Simulation summary

At the r2SCAN meta-GGA level, tetragonal Ba$_{5}$Mg$_{4}$In (No. 123) shows a ΔH$_{f}$ of -0.15 eV/atom.

At the r2SCAN+rVV10 level, monoclinic Cs$_{2}$KBP$_{2}$ (No. 12) shows a ΔH$_{f}$ of -0.56 eV/atom.

According to r2SCAN+rVV10, Sr2La4Bi3N2 (I4/mmm) has a ΔH$_{f}$ of -1.30 eV/atom.

According to r2SCAN meta-GGA, tetragonal Ta$_{3}$Au$_{2}$ (No. 139) has a ΔH$_{f}$ of -0.17 eV/atom.

According to r2SCAN meta-GGA, tetragonal PdCrO$_{4}$ (No. 109) has a ΔH$_{f}$ of -1.30 eV/atom.

At the r2SCAN+rVV10 level, tetragonal NaZnPSe$_{4}$ (No. 82) shows a ΔH$_{f}$ of -0.56 eV/atom.

According to r2SCAN+rVV10, monoclinic GdIrCl$_{6}$ (No. 5) has a ΔH$_{f}$ of -1.67 eV/atom.

At the r2SCAN meta-GGA level, orthorhombic Sc$_{6}$Au$_{5}$In (No. 71) shows a ΔH$_{f}$ of -0.80 eV/atom.